Simulation summary

r²SCAN predicts that Ba on Hf's site next to a vacancy of O in monoclinic HfO2 (space group P21/c) (remark: the host may rearrange around Ba_Hf–v_O(+2); a lower state of Ba_Hf–v_O(+2) may be missing; the host may rearrange around Ba_Hf(0)) has a binding energy (positive if they attract) (Ba_Hf(0) + v_O(+2) → Ba_Hf–v_O(+2)) of 1.78 eV.
HSE predicts that a pair made of a Zr vacancy and Ge at the Zr position in monoclinic zirconia (space group P2₁/c, no. 14) (remark: the host may rearrange around Ge_Zr–v_Zr(0); the host may rearrange around v_Zr(0); v_Zr can rearrange into a lower defect) has a binding energy (positive if they attract) (Fermi level at the host's own trapped hole's level) of 0.34 eV and a binding energy (positive if they attract) (between neutral defects) of 0.75 eV.
HSE predicts that a pair made of an interstitial H atom and an O vacancy in θ-alumina (remark: the atom fills the vacancy) has a binding energy (positive if they attract) (Fermi level at mid-gap) of 2.13 eV.